First-principles data

crystal  symmetry  case  method  result
TaVGa2  Amm2  +0.8% biaxial strain in the (001) plane  r2SCAN  average volume per atom 15.4 A^3/atom
HfRe  Pm-3m, cubic  -  AM05  elastic tensor component C44 82.99 GPa; Poisson's ratio (Hill) 0.328; polycrystalline longitudinal sound velocity 4.364 km s⁻¹; aggregate shear-wave velocity VS 2.208 km s⁻¹; θD from the mean sound velocity 286.7 K